Calculated properties

compound & system & theory & remark & initial mean ICOHP of intact Si–Co backbonds, surface Si later bonded to 1 added Cl [eV] & ICOHP_avg,after of retained Si–Co back bonds for surface Si coordinated by 1 added Cl [eV] \\
\hline
clean CoSi$_{2}$(111) (Si-Co-Si trilayer at the surface) after uptake of 16.4 Cl/nm² & surface area of 1.10 nm² per cell & r2SCAN+rVV10 & a rebuilt layer, which a real surface needn't reach; from a provisional projection; r2SCAN+rVV10's magnetism here may be an artefact & -2.43 & -1.83 \\